OH-functionalized 4H-SiC(0001) with one group on each top-layer Si atom, reaction O-H* + MoOCl4 → O-MoCl4(OH)*, 0.98 nm² surface unit cell, gas-phase pressure of 10 Pa by transition-state theory on optB88-vdW//r²SCAN+rVV10 (remark: r2SCAN+rVV10 missed its lab check on sticking probabilities; a lower path may exist; an electron probably moves on adsorption; on the hexagonally stacked one of this polytype's two terraces; with estimated vibrations) → log10(k/s⁻¹) from the adsorbed state at 250 °C -0.4
an O vacancy in amorphous In-Zn oxide (In:Zn = 1:2), 156-atom sample no. 2 by HSE06 (relaxed in HSE06) + transition-state theory with r²SCAN prefactors (remark: a learned potential made the glass; not checked against measurements; corrected for the glass's own relaxation) → log10 of the defect diffusion coefficient in cm²/s for charge state +2 at 100 °C -16.0, log10 of the defect diffusion coefficient in cm²/s for charge state +2 at 200 °C -12.7, log10 of the defect diffusion coefficient in cm²/s for charge state +2 at 300 °C -10.6, log10 of the defect diffusion coefficient in cm²/s for charge state +2 at 400 °C -9.1
amorphous gallium zinc oxide with an atomic Ga:Zn ratio of 5:1, O atom (bonded to 3 Ga; 3.53 Å from the defect) at interstitial H (charge -1; as a hydroxyl; nearest metals Ga at 2.3 Å, Zn at 2.8 Å, Ga at 3.0 Å, Ga at 3.1 Å and Ga at 3.1 Å) by HSE06 on r²SCAN geometries (remark: such values missed their lab check; a learned potential made the glass; metals trap two of the electrons, and in HSE06 such forms are almost never as stable as charge +1) → ¹⁷O quadrupolar coupling constant C_Q 5.34 MHz
clean (101) facet of anatase-phase TiO2, ordered monolayer of the carboxylic acid C5H10O2 (R-COOH → RCOO* + H*, R = butyl, H* on a surface anion), 2.58 molecules/nm², 1 per cell by BEEF-vdW on rev-vdW-DF2 geometries (remark: this kind of calculation missed its lab check; such changes were mostly too negative) → change in work function after coating, taken as the vacuum-level step with band bending neglected -1.23 eV
clean Si(001)-2×1, band of the symmetric N-H stretch of NH2 bonded to Si (one mode per cell) at the reacting site after the step NH3(g) → NH2* + H* (at the two atoms of one dimer (bare Si and bare Si)), 2.4 nm² cell by GGA-PBEsol (remark: the product may have lower forms) → average interatomic distance in the bonds that stretch 1.020 Å
amorphous InGaZnO4, Ga atom (neighbours O at 1.90, 1.94, 2.02 and 2.15 Å; H at 1.56 Å; nearest metal Ga at 2.95 Å; 1.56 Å from the defect) at an O vacancy holding one H (charge -1; as H on metal; the missing O was bonded to 2 Ga and 1 Zn; nearest metals Ga at 1.9 Å, Zn at 2.5 Å, Ga at 2.9 Å, Ga at 3.1 Å and In at 3.6 Å) by LAK on r²SCAN geometries (remark: such values missed their lab check; a learned potential made the glass; metals trap two of the electrons, and in HSE06 such forms are almost never as stable as charge +1; includes a lasting rearrangement of the glass) → nuclear quadrupole coupling constant C_Q of ⁷¹Ga -25.1 MHz, η_Q 0.72
Ge, interstitial hydrogen atom, at the measured lattice, charge -1, atom: Ge with 1 H at 1.66 Å and 4 Ge at 2.43 to 2.74 Å, 1.7 Å from the defect by r²SCAN ΔSCF (remark: such values missed their lab check; one k-point can split like atoms by about 0.3 eV) → Ge 2p core-level shift relative to the perfect crystal -0.48 eV, initial-state term of ΔE_B(Ge 2p) (defective minus perfect crystal) -0.53 eV, final-state term of the Ge 2p CLS (referenced to the defect-free bulk) 0.05 eV
(101) surface of α-cristobalite SiO2 with a single-silanol density of 4.9 nm⁻², C atom (bonded to H, O and 2 C; one of 3 alike) of intact adsorbed Al(OiPr)3, at a coverage of 0.61/nm² by HSE06 ΔSCF on r²SCAN+rVV10 geometries (remark: its lab check passed, but had no case like this) → binding energy E_b of the carbon 1s level with respect to the vacuum level of the surface without adsorbates (calibrated to one measured line) 291.60 eV
Cu2O(100) surface bearing 5.6 bridging OH groups per nm², representing the native oxide of copper, reaction [C5H7O2]* + Ru(tmm)(CO)3 → [C5H7O2]Ru(tmm)(CO)2* + CO (Ru(tmm)(CO)3 = tricarbonyl(trimethylenemethane)ruthenium) at a full inhibitor layer of acetylacetone (enol) (bound by Hacac + OH* → C5H7O2* + H2O; 2.8 per nm²), less one molecule per cell,, 1.43 nm² supercell by rev-vdW-DF2//r²SCAN+rVV10 (remark: not checked against measurements; an unconfirmed saddle) → E_TS relative to the separated reactants 1.76 eV, E_a from the adsorbed state 2.28 eV
H-terminated Si0.5Ge0.5(001)-(2×1) apart from the reaction site, pseudomorphically strained to Si (−2.0%), reaction SiH2Cl2(g) → SiH2Cl* + Cl* (dissociative adsorption; SiH2Cl goes to the Ge atom and Cl to the Si atom) at the two atoms of one dimer (bare Si and bare Ge), 2.36 nm² surface cell by transition-state theory on RPBE//r²SCAN+rVV10 (remark: r2SCAN+rVV10 missed its lab check on barriers; a barrierless path may exist; one random arrangement of the alloy) → base-10 logarithm of the per-site rate (s⁻¹, per free site) of barrier crossing from the gas at 1 Torr and 400 °C -2.5, base-10 logarithm of the per-site rate (s⁻¹, per free site) of barrier crossing from the gas at 1 Torr and 600 °C -1.6, base-10 logarithm of the per-site rate (s⁻¹, per free site) of barrier crossing from the gas at 1 Torr and 800 °C -1.0, base-10 logarithm of the per-site rate (s⁻¹, per free site) of barrier crossing from the gas at 1 Torr and 1000 °C -0.6
a-InGaZnO (In:Ga:Zn = 2:2:1), In atom (bonded to 6 O at 2.12 to 2.48 Å), quenched structure 5, no defects by LAK on r²SCAN geometries (remark: such values missed their lab check, which had only other elements; a learned potential made the glass) → ¹¹⁵In nuclear quadrupole coupling constant (C_Q) -189 MHz
clean Ru(0001), band of the antisymmetric deformation of CH3 bonded to Si (mixed with the antisymmetric deformation of CH3 bonded to Ru and Si; 2 modes per cell) at the reacting site before the step Cl* + SiMe3* → SiMe3Cl (earlier: SiMe3Cl dissociates at its bond to Cl), cell area 1.0 nm² by GGA-PBEsol (remark: such values missed their lab check in r2SCAN+rVV10) → harmonic vibrational frequency (intensity-weighted average) 1372 cm^-1
substrate-free MoS2 monolayer with sulfur vacancies on 1/16 of its top-face S sites and adsorbed BCl3, undissociated, 0.72 molecules/nm² by r²SCAN+rVV10 in VASP (remark: not checked against measurements) → electronic adsorption energy ΔE_ads, exothermic negative -0.41 eV
fluorosilicate glass (SiOF) with 7% F (modelled as Si36F8O68), one Ne atom by PBE0-D3(BJ) on r²SCAN+rVV10 geometries (remark: not checked against measurements; the glass is a bond-switching model; in some cells the top is approximate, as no saddle converged) → median of E_TS − E_gas for permeation over 5 cells (TS: highest point of the easiest path through the glass, gas: free-gas reference state) 0.30 eV, activation energy for diffusion, from the most stable site to the top of the easiest path through the glass (median of 5 cells) 0.38 eV
Σ3 (112) symmetric tilt grain boundary about the [1-10] axis in CsCl-type RuAl, with Ti substituting for Ru, boundary loaded with 4.59 solute atoms per nm² by r²SCAN + Landauer transport (remark: this method missed its lab check on pure metals' clean boundaries; the solute changed the boundary's structure; may not be converged) → Δγ_GB (specific resistance change from the clean GB) 1.04 fΩ m², RA 1.70 fΩ m², mean electron reflectivity 69.9 %, Landauer G/A 0.4116 ×10¹⁵ S/m²
Mo (space group #229), C_i at the pure edge dislocation, b = (1/2)⟨111⟩,, b = 1/2⟨111⟩, line direction ⟨112⟩, slip plane (110), defect spacing of 7.7 Å along the line by r²SCAN on PBEsol geometries (remark: this method missed its lab check in other metals) → segregation energy to the dislocation, sign chosen so that positive means attraction 1.69 eV
a-Si2N2O, one Ne atom, most stable location in one simulation box, center-to-nearest-atom distance in undisturbed glass: 2.74 Å, shortest contact: Ne···O 2.76 Å by PBE0-D3(BJ) on r²SCAN+rVV10 geometries (remark: not checked against measurements; a learned potential made the glass) → binding energy of the dissolved species in the host (free gas as zero, negative if bound) -0.02 eV
reaction WHF5(g) + e⁻ → WF5⁺(g) + H(g) + 2e⁻ by CCSD(T)//ωB97X-D3(BJ) (remark: not checked against measurements) → thermodynamic energy threshold E_thr at 0 K 11.10 eV
InGaZnO4 in the R3m structure with 25% B occupancy of the Ga positions (dopant density 3.1×10²¹ cm⁻³), crystal with Ga and Zn in separate layers, periodic array of neutral dopants, at the undoped r2SCAN lattice, site symmetry 3m, no spin-orbit coupling by r²SCAN (remark: not checked against measurements; the valence band edge is ill-defined) → energy of the lowest VBM-derived level in the doped crystal relative to the undoped VBM -0.251 eV, spectral weight of the lowest VBM-derived level 20 %, shift caused by doping in the second lowest of the levels split from the top of the valence band 0.262 eV, spectral weight (SW) of the second lowest of the levels split from the top of the valence band 45 %
wurtzite AlN doped with 25% Lu on the cation sites, unstressed, disorder represented by a single Al36Lu12N48 quasirandom cell by HSE06 on r²SCAN+rVV10 geometries (remark: this method missed its lab check) → calculated bandgap energy (counting any defect levels) 4.5 eV
amorphous In-Ga-Zn oxide (In:Ga:Zn = 2:1:1), O atom (bonded to 1 In, 1 Ga and 1 Zn; 2.66 Å from the defect) at an O vacancy holding two H (charge +2; as one H on metal and a hydroxyl; the missing O was bonded to 2 Ga and 1 Zn; nearest metals Ga at 1.8 Å, Ga at 1.9 Å, Zn at 2.1 Å, Ga at 2.5 Å and Ga at 3.7 Å) by r²SCAN (remark: such values missed their lab check; a learned potential made the glass) → ¹⁷O quadrupolar coupling constant C_Q 5.50 MHz, η_Q 0.13
anatase TiO2 with 1 Ge for Ti in 16 formula units, stress-free, space group P-4m2, the ideal anatase cell's axes a ≤ b, single domain at 0 K and fixed strain by GGA-PBEsol (remark: the same calculation in r2SCAN+rVV10 missed its lab check) → average static dielectric constant 44.9, zero-frequency relative permittivity along a 53.7, b-axis static k value 53.7, zero-frequency relative permittivity for E ∥ c 27.3
ordered Hf0.5Zr0.5O2 (space group #7), platinum substituting for hafnium, spin magnetic moments of 0 and 1 μB in charge states -2 and -3, respectively, metastable in charge state -3 by DD-r²SCAN (remark: one charge is never the lowest (negative U); such values missed their lab check) → structural relaxation energy of the q = -2 state from the atomic positions of the q = -3 state 1.55 eV, Huang–Rhys factor S for relaxation in charge state -2 from the geometry of charge state -3 31, effective phonon energy ħΩ in charge state -2, along the -2/-3 configuration coordinate 47 meV, structural relaxation energy of the q = -3 state from the atomic positions of the q = -2 state 1.37 eV, Huang–Rhys factor S for relaxation in charge state -3 from the geometry of charge state -2 32, effective phonon energy ħΩ in charge state -3, along the -2/-3 configuration coordinate 38 meV
AuAl (space group #11), stoichiometric compound, cell setting with β = 92° by RPBE + transition-state theory with r²SCAN vibrations (remark: the same calculation in r2SCAN missed its lab check on diffusion in compounds; a lower path may exist) → Arrhenius activation energy of the b-axis net-transport diffusion coefficient (not the tracer one) of Al at 300 °C 1.31 eV, base-10 logarithm of the net-transport diffusion coefficient of aluminum along [010], as distinct from its tracer value, in cm²/s at 100 °C -18.7, base-10 logarithm of the net-transport diffusion coefficient of aluminum along [010], as distinct from its tracer value, in cm²/s at 300 °C -12.6, base-10 logarithm of the net-transport diffusion coefficient of aluminum along [010], as distinct from its tracer value, in cm²/s at 400 °C -10.9